First-principles data

A neutral antimony-site vacancy (next to 4 Al) in Al3Ga2As3Sb2 in Cm (30 atoms per supercell, pure elements as reference) was studied in DFT-r2SCAN (remark: doubtful: it includes the strain energy of another functional's geometry), where its energy of formation equals 3.25 eV.
Within MACE-MPA-0 (machine-learned potential), a neutral tungsten-site vacancy (next to 2 Ge and 4 Si) in W2SiGe in Pmm2 (32 atoms per supercell, pure elements as reference) is found to have an energy of formation of 0.61 eV.
A neutral nickel-site vacancy in O1-nickel dioxide in P-3m1 (27-atom cell, Ni-rich growth conditions) was studied in PBE+D3(BJ), where its energy of formation equals 6.49 eV.
Within PW91, a neutral silicon-site vacancy in HP3-silicon disulfide (24-atom cell, Si-rich growth conditions) is found to have an energy of formation of 4.58 eV.
Neutral interstitial germanium in Sn2GeSiO8 in C2 (24 atoms per supercell, pure elements as reference) was studied in DFT-PBEsol, where its energy of formation equals 0.73 eV.
A neutral arsenic antisite on the antimony site (site 2 of 4) in Al7GaAs4Sb4 in P1 (32 atoms per supercell, pure elements as reference) was studied in DFT-PBEsol (remark: doubtful: it relaxed to a cell whose proportions differ from the given one's by over 8%), where its energy of formation equals -0.62 eV.
Within PET-OMAD-S (machine-learned potential), a neutral hafnium-site vacancy (next to 3 C and 3 N) in Zr2Hf4C3N3 in Cm (24 atoms per supercell, pure elements as reference) is found to have an energy of formation of 6.13 eV.
Within DFT-r2SCAN, a neutral silicon-site vacancy (site 1 of 6) in Ti3ZrSi8 in Cm (24 atoms per supercell, pure elements as reference) (remark: doubtful: it includes the strain energy of another functional's geometry) is found to have an energy of formation of 0.96 eV.
A neutral lead antisite on the tin site in PbSnO3 (lead metastannate) in Cmcm (30 atoms per supercell, pure elements as reference) was studied in PBEsol+D3(BJ) (remark: doubtful: it includes the strain energy of another functional's geometry), where its energy of formation equals 2.44 eV.
A neutral phosphorus-site vacancy in zinc-blende boron phosphide (54-atom cell, P-rich growth conditions) was studied in DFT-PBEsol, where its energy of formation equals 5.65 eV.
A neutral nickel antisite on the copper site in ZnCuNi2 in Fm-3m (32 atoms per supercell, pure elements as reference) was studied in DFT-PBEsol, where its energy of formation equals 0.17 eV.
A neutral silicon-site vacancy (next to 2 Mo, 5 Si and 3 W) in MoWSi4 in C2/m (36 atoms per supercell, pure elements as reference) was studied in DFT-PBEsol, where its energy of formation equals 3.05 eV.